Computed values

corundum (Al2O3), point defect Rh(i), charge +2, spin 1/2, about Ci symmetry, nucleus: Al with 6 O at 1.81 to 2.08 Å, 2.86 Å from the atom with the most spin, mean of 2 alike
functional: DD-PBE0 on HSE06 geometries
²⁷Al CQ: -2.50 MHz
N↑ − N↓ in the atom's Voronoi cell: -0.002 electrons

AlN (aluminum nitride), Hf(Al)-Li(Al) pair, charge +1, spin 1, about Cs symmetry, nucleus: Al with 4 N at 1.87 to 1.89 Å, 1.89 Å from the atom with the most spin, mean of 2 alike, the higher in isotropic coupling's size of 2 such
functional: DD-PBE0 on HSE06 geometries
²⁷Al CQ: 3.93 MHz
N↑ − N↓ in the atom's Voronoi cell: -0.002 electrons